Computed values

Crystal; Case; Theory; Remark; Ionic polarization P_ion (nominal charges) [μC/cm2]
(Mg, Nb) co-doped CaTiO₃ perovskite (1 Mg and 2 Nb on Ti sites per 8 f.u.); stress-free P1 cell, most stable ordering found, pseudocubic frame with a ≤ b ≤ c; DFT-LDA; "not checked against measurements; the cell is polar, so this may be a frozen ferroelectric's response; includes local shifts around the defects"; 3.6
BaTiO₃/BaZrO₃ superlattice (perovskite structure, (110) orientation); 2 and 2 cation planes in turn, stress-free, space group Pma2, pseudocubic axes a ≤ b; DFT (PBEsol); "not checked against measurements; the cell is polar, so this may be a frozen ferroelectric's response"; 15.7